First-principles data

With r2SCAN, we obtain for Sc3HfN4 [Pm-3m] a V/N of 11 Å^3/atom.